Simulation summary

magnesium cadmium zinc oxide (Mg₃CdZn₃O₇) [Cm, monoclinic]; HSE06; calculated largest spacing between adjacent energy levels near the Fermi level: 2.858 eV; calculated electronic gap between occupied and empty levels: 2.858 eV
germanium nitride (Ge₃N₄), (0001)-oriented film, roughly 8 Å in thickness, outermost N sites occupied by As; HSEsol; calculated E_gap: 2.0 eV
Fe8Co2Si [C2/m], (100) surface, 13.7 Å film; HISS; calculated E_gap: 0.0 eV
C3 Cr2 N1 Ti2(112̄0) [R3̄m, rhombohedral], 7.3 Å slab; HISS; vacuum work function: 4.4 eV
Hf2VSnSe8 [P2/m], sheet, 1 layer; rVV10 (remark: not the ground state; doubtful: the cells may differ in a second way, such as a distortion that only some of them made, so their differences needn't come from the stated change); calculated E_gap: 0.0 eV
intermetallic CaLa₂Pd₂(101) [P4/mbm, tetragonal], 12.7 Å slab; WC; vacuum work function: 2.1 eV
intermetallic MgSc₂Co(110) [P4/mmm, tetragonal], 8.8 Å slab; WC; total magnetic moment per atom: 0.0 μB per atom
intermetallic Ba₂Au [Fd3̄m, cubic]; SevenNet-0 (machine-learned potential) (remark: without LO-TO splitting); highest Γ-point phonon frequency: 92 cm-1